Simulation summary

| crystal | space group | case | functional | remark | result |
|---|---|---|---|---|---|
| (101)-oriented α-cristobalite SiO₂ with a single-silanol surface concentration of 4.9 × 10¹⁴ cm⁻² | - | C atom (in C8H21HfN2O2; bonded to 2 H, O and C; one of 2 alike) of the adsorbed product of the step O-Hf(NEtMe)3* + glycol → O-Hf(NEtMe)2(OCH2CH2OH)* + HNEtMe (earlier: Hf(NEtMe)4 binds at O-H and loses NEtMe as HNEtMe), at a coverage of 0.61/nm² | r2SCAN ΔSCF on r2SCAN+rVV10 geometries | not checked against measurements; the product may have lower forms | core-level C 1s binding-energy shift (relative to C bonded to 2 H, O and C in gaseous glycol, a mean over 2 such atoms) -0.04 eV; initial-state part of the C 1s shift (relative to C bonded to 2 H, O and C in gaseous glycol, a mean over 2 such atoms) 0.98 eV; final-state (screening) part of the C 1s shift (relative to C bonded to 2 H, O and C in gaseous glycol, a mean over 2 such atoms) -1.02 eV |
| bare Al(111) | - | surface Al atom (bonded to 9 Al, and to Si of the adsorbate; 0.2 Å above the adsorbate-free surface's top heavy atom) beside intact adsorbed SiHCl3, coverage 0.91 per nm² | RPBE ΔSCF on r2SCAN+rVV10 geometries | its lab check passed, but had no case like this; partly dissociated, with a bond stretched by over 18%; at best metastable, as a reacted form is lower | Al 2p3/2 core-level binding energy relative to EF (calibrated against one experimental peak) 72.63 eV; Al 2p3/2 CLS relative to the substrate component -0.01 eV |
| m-hafnium dioxide | - | Cu interstitial complexed with an In-on-Hf substitution, charge -1, spin 1/2, about C1 symmetry, nucleus: In with 7 O at 2.16 to 2.34 Å and 1 Cu at 2.58 Å, part of the defect, 2.58 Å from the atom with the most spin | HSE06 | this charge is never the stable one | e²Qq/h of ¹¹⁵In -81.4 MHz; asymmetry parameter of the electric-field-gradient (EFG) tensor 0.73; local spin population from Voronoi analysis 0.001 electrons; spin-up minus spin-down s occupation in the atom's PAW sphere 0.001 electrons |
| 4H-SiC | P63mc | Sc on Si's site next to a vacancy of C, on the hexagonal site of C and the quasi-cubic site of Si, net spin 1 μB at charge 0 and 0 μB at charge -1 | HSE06 | the spin is unsure; such energies were too low in their lab check | vertical photoluminescence energy for electron capture at charge 0 0.70 eV; Franck-Condon photoionization energy for electron release from charge -1 1.55 eV; vertical transition energy for radiative hole capture, initial charge state -1 1.59 eV; vertical absorption energy for exciting a valence band electron to the defect at charge 0 2.44 eV |